DFT (LDA) run on bilayer of ZrSSe (S-Zr-Se from the bottom) on ZrSSe (Se-Zr-S from the bottom) in AcB AcB stacking, stacking sequence read from the bottom up, capital letters denote anions (remark: not checked against measurements) finished: calculated bandgap = 0.38 eV